Calculated properties

With DFT-PBEsol, we obtain for the (010) surface of In2Ga3P4As (Cm) (6.0 Å film) a computed direct band gap of 0.686 eV. With rVV10, we obtain for SnSe2 (R-3m, No. 166) an electronic DOS in a window of about ±0.2 eV centered on the Fermi energy of 0.276 states/eV per atom and an average electron speed at the Fermi level of 2.782 10⁵ m/s. With OFR2, we obtain for ScMn3Rh3P4 (P-6m2, No. 187) an electronic DOS in a window of about ±0.4 eV centered on the Fermi energy of 0.567 states/eV per atom, a degree of spin polarisation around EF of -15.46 % and a largest single-site spin moment (m_max) of 1.317 μB. With DFT (r2SCAN), we obtain for indium substituting for cadmium (site 3 of 3) in MgCd5Te6 (P2, No. 3) (site fraction 1/10) a unit-cell edge length a of 6.597 Å, a lattice parameter b of 6.600 Å, a unit-cell edge length c of 10.35 Å, an average distance from the dopant site to its 4 nearest neighbors of 2.956 Å and a per-atom volume change ΔV/V0 of 1.510 %. Calculations on the (101) KRh2P2 surface (I4/mmm, No. 139) (thickness t = 7.4 Å) with vdW-DF3-opt1 yield a work function φ of 4.6 eV. Calculations on the (010) VPd11 surface (Cmmm, No. 65) (thickness t = 17.4 Å) with HSEsol (remark: doubtful: it includes the strain energy of another functional's geometry) yield a surface energy per unit area of 1.7 J/m². With HSE03, we obtain for the (110) MnCo5 surface (P4/mmm, No. 123) (thickness t = 5.2 Å) an electronic DOS in a window of about ±0.2 eV centered on the Fermi energy of 0.209 states/eV per atom, a degree of spin polarisation around EF of -23.08 % and a largest single-site spin moment (m_max) of 4.150 μB. Calculations on the (100) MgRh2Zn2 surface (P4/mbm, No. 127) (thickness t = 13.8 Å) with DFT (r2SCAN) yield a surface energy per unit area of 1.6 J/m². With DFT (r2SCAN), we obtain for the (11-20) AgInSeTe surface (R3m, No. 160) (thickness t = 6.7 Å) an ionization potential of 5.3 eV. With OFR2, we obtain for Y2CoRh3B4C2 (C222, No. 21) (remark: doubtful: it includes the strain energy of another functional's geometry) an alloy formation enthalpy from the I4/mmm parent compounds YRh2B2C and YCo2B2C of 7.879 meV/atom. With hybrid DFT (HSE06), we obtain for a (11-20)-oriented slab of NiCuAl3 (~8 Å thick, outermost Al replaced by Co) (remark: doubtful: the result may owe much to the strain of another method's geometry) a magnetic moment of 0.4 μB/atom. Calculations on a neutral Li interstitial in SrTe2 (I4/mcm) (48-atom cell, Te-rich) with vdW-DF3-opt1 (remark: doubtful: it includes the strain energy of another functional's geometry) yield a ΔEf of -0.6 eV. Calculations on the (100) BaCdAsF surface (P4/nmm, No. 129) (thickness t = 13.1 Å) with DFT (r2SCAN) yield an ionization potential of 3.7 eV. Calculations on the (110) PtNi5 surface (P4/mmm, No. 123) (thickness t = 7.3 Å) with DFT (r2SCAN) yield a work function φ of 5.0 eV. With DFT-PBEsol, we obtain for the (110) MgHfIr2 surface (Fm-3m, No. 225) (thickness t = 8.9 Å) a surface energy per unit area of 2.2 J/m². Calculations on AuCu7Sn8 (P-3m1, No. 164) with r2SCAN+rVV10 yield an electronic DOS in a window of about ±0.4 eV centered on the Fermi energy of 0.305 states/eV per atom. Calculations on neutral palladium on the silicon site (next to 3 Hf and 6 Pd) in HfPdSi (P31m, No. 157) (27-site supercell) with BEEF-vdW (remark: doubtful: the average over energy may be far from the value at the Fermi level itself, and can even change the other way) yield an electronic DOS in a window of about ±0.4 eV centered on the Fermi energy of 0.451 states/eV per atom. Calculations on boron substituting for carbon in gamma-MoC (P-6m2, No. 187) (site fraction 1/18) with MS-PBEl yield an electronic DOS in a window of about ±0.4 eV centered on the Fermi energy of 0.258 states/eV per atom. With DFT (r2SCAN), we obtain for the neutral germanium vacancy (site 4 of 4) in SnGe4 (C2/m, No. 12) (supercell size: 30 atoms, chemical potential limit: Sn-rich) a ΔEf of 2.7 eV. Calculations on neutral interstitial hydrogen in UCo2Si2 (Fmmm, No. 69) (30-site supercell) with DFT-PBEsol yield an electronic DOS in a window of about ±0.4 eV centered on the Fermi energy of 1.495 states/eV per atom, a degree of spin polarisation around EF of 9.88 %, a net spin magnetization integrated over the cell of 6.449 μB and a largest single-site spin moment (m_max) of 1.323 μB. With DFT-PBEsol, we obtain for MgTe (Fm-3m, No. 225) a computed bandgap energy of 0.4 eV. As measured, MgTe (phase not stated) has a band gap of 3.5 eV (approximate value). Calculations on the neutral platinum vacancy in IrPt (P4/nmm, No. 129) (32-site supercell) with MS-PBEl yield an electronic DOS in a window of about ±0.4 eV centered on the Fermi energy of 1.115 states/eV per atom. Calculations on nickel substituting for rhodium in B2 RhIn (12.5% Ni doping) with optB88-vdW yield an electronic DOS in a window of about ±0.4 eV centered on the Fermi energy of 0.540 states/eV per atom. With DFT-PBEsol, we obtain for silicon substituting for germanium in Ag2ZnGeTe4 (I-4, No. 82) (site fraction 1/4) a substitution energy E_sub of -0.1 eV. Calculations on the (110) surface of HgZnTe2 (I-42d) (11.1 Å film) with DFT (r2SCAN) yield an ionization potential of 5.3 eV. With DFT (r2SCAN), we obtain for the (010) In5P4Sb surface (Imm2, No. 44) (thickness t = 10.6 Å) an E_vac − E_CBM of 4.1 eV. With DFT (r2SCAN), we obtain for LiSr2RuO6 (I4/m, No. 87) a magnetic moment of 0.1 μB/atom. Calculations on La2Fe2CSi2 (C2/m) with OFR2 (remark: doubtful: it includes the strain energy of another functional's geometry) yield an E_f of -0.6 eV atom⁻¹. Calculations on the (010) Ag5Cu4 surface (Fmmm, No. 69) (thickness t = 4.0 Å) with DFT-PBEsol yield a surface energy per unit area of 1.3 J/m². With hybrid DFT (HSE06), we obtain for the (110) surface of Ba2Ta2O7 (C2/m) (18.6 Å film) an E_vac − E_CBM of 1.7 eV. Calculations on polar orthorhombic ZrO2 with DSH yield a computed largest gap near EF of 6.467 eV and a computed HOMO-LUMO gap of 6.467 eV. In experiments on ZrO2 (phase not stated), the band gap is 5.8 eV (gate oxide). With DFT (r2SCAN), we obtain for silver substituting for tin in SnTi3O7 (P21/m, No. 11) (site fraction 1/4) a substitution energy E_sub of 1.8 eV.